First-principles data

According to GGA-PBEsol, FeMnNiPt (Pmmm, #47) (-1.5% (010) biaxial strain) (remark: not the ground state) has a maximum first-shell bond length around platinum of 2.583 Å and a lattice strain perpendicular to the (010) planes of 1.690 %.

At the MACE-MPA-0 (machine-learned potential) level, a sheet of NbSe2 (+1.2% biaxial strain in its plane) shows a frequency of the lowest Γ-point optical mode (negative values denote imaginary frequencies) of 109.2 cm^-1.

According to r2SCAN meta-GGA, γ-Ca2O4Si (-3% (001) biaxial strain) has a conduction-band effective mass of 0.59 m0.

According to MACE-MPA-0 (machine-learned potential), Al7NiPt2Ru4 (P4mm, #99) (-1.6% axial strain in the [110] direction) has a cell volume per atom of 13.5 Å3/atom.